Computed values

Task: estimate the PET-OMat-S (machine-learned potential) result for ordered Ta1.5Nb0.5Mo (P4/mmm).
Answer: V/N 17.3 Å3/atom

Q: What does hybrid DFT (HSE06) give for Co2CrS4 (P-42m) (remark: doubtful: it includes the strain energy of another functional's geometry)?
A: The E_f is -0.45 eV per atom.

Q: What does r2SCAN+rVV10 give for NbReB2 (Amm2)?
A: The average DOS within approximately ±0.2 eV of the Fermi level is 0.404 states/eV per atom and the mean Fermi velocity ⟨vF⟩ is 6.147 10⁵ m/s.

Task: estimate the DFT (PBEsol) result for AlIn5P4As2 (P3m1) (+0.8% biaxial strain parallel to (0001)).
Answer: V/N 25.7 Å3/atom

Q: What does HISS give for PdNiCo2Zr2 (C2/m)?
A: The average DOS within approximately ±0.2 eV of the Fermi level is 0.686 states/eV per atom.

Q: What does hybrid DFT (HSE06) give for GaCdSc (P-6m2)?
A: The Debye temperature from elastic constants is 339.4 K.

Q: What does B3LYP+SOC give for Mg3BeSe4 (I-42m) (using the BeMg3S4 cell parameters)?
A: The theoretical Eg is 4.21 eV.

Q: What does DFT-LDA give for Bi3S3Te2 (I4/mmm) (remark: doubtful: it includes the strain energy of another functional's geometry)?
A: The E_f is -0.09 eV per atom.

Q: What does DFT (r2SCAN) give for Cd4SnSe2Te3 (R3m)?
A: The average DOS within approximately ±0.2 eV of the Fermi level is 0.135 states/eV per atom, the GH is 25.33 GPa, the VRH Young's modulus is 66.16 GPa, the Poisson's ratio (Voigt–Reuss–Hill average) is 0.306, the longitudinal sound velocity vl (polycrystalline) is 3.621 km/s and the vt (polycrystal) is 1.915 km/s.

Task: estimate the DFT (r2SCAN) result for scandium orthoaluminate (R32).
Answer: E_f -3.49 eV per atom

Task: estimate the DFT (PBEsol) result for Al2CuAg (I-4m2).
Answer: ρλ perpendicular to the c-axis 7.514 10⁻¹⁶ Ω m²

Task: estimate the DFT (r2SCAN) result for Ag3CuSi2Se6 (P1) (P = 1 GPa) (remark: without LO-TO splitting).
Answer: maximum zone-center phonon frequency (no LO-TO splitting) 460 cm⁻¹

Q: What does DFT (PBEsol) give for Mo3Nb2Ti (Cmm2) (+3.6% biaxial strain parallel to (100)) (remark: without LO-TO splitting)?
A: The maximum zone-center phonon frequency (no LO-TO splitting) is 227 cm⁻¹.

Q: What does DFT (PBEsol) give for HgK2SiSSe3 (Cm)?
A: The E_f is -0.74 eV per atom.

Task: estimate the DFT (PBEsol) result for mercuric molybdate (C2/c) (+2.4% [100] uniaxial strain).
Answer: E_strain 3.424 meV per atom and uniaxial normal stress (compression negative) 3.480 GPa

Q: What does evGW0@r2SCAN give for Zn3HgSeTe3 (R3m) (P = 3 GPa)?
A: The theoretical Eg is 0.91 eV.

Task: estimate the PBEsol+SOC result for GdOH (P4/nmm).
Answer: theoretical Eg 1.06 eV

Task: estimate the SevenNet-l3i5 (machine-learned potential) result for TaLa3O7 (C222_1).
Answer: E_f -3.39 eV per atom

Task: estimate the OFR2 result for Ir3VTi4 (I4/mmm).
Answer: average DOS within approximately ±0.2 eV of the Fermi level 0.478 states/eV per atom

Task: estimate the HSE12 result for VWIrPt (Pmmm) (on the lattice of VWIrNi).
Answer: average DOS within approximately ±0.2 eV of the Fermi level 0.299 states/eV per atom and mean Fermi velocity ⟨vF⟩ 8.899 10⁵ m/s

Q: What does DFT (PBEsol) give for TlHSiF6 (P1) (remark: without LO-TO splitting)?
A: The maximum zone-center phonon frequency (no LO-TO splitting) is 2989 cm⁻¹.

Task: estimate the DFT (r2SCAN) result for Ga3NAs2 (P3m1).
Answer: minimum optical phonon frequency ω_min at the Γ point (imaginary modes negative) 43.38 cm⁻¹

Q: What does DFT (r2SCAN) give for ordered Hf0.5Zr1.5Cu (P4mm) (using the HfZr3Au2 cell parameters)?
A: The minimum optical phonon frequency ω_min at the Γ point (imaginary modes negative) is 56.39 cm⁻¹.

Q: What does DFT (PBEsol) give for Sn3C2Ge (Imm2)?
A: The average DOS within approximately ±0.2 eV of the Fermi level is 0.109 states/eV per atom, the GH is 54.35 GPa, the VRH Young's modulus is 136.6 GPa, the Poisson's ratio (Voigt–Reuss–Hill average) is 0.257, the theoretical Vickers hardness (Hv, empirical model) is 8.208 GPa and the longitudinal sound velocity vl (polycrystalline) is 5.074 km/s.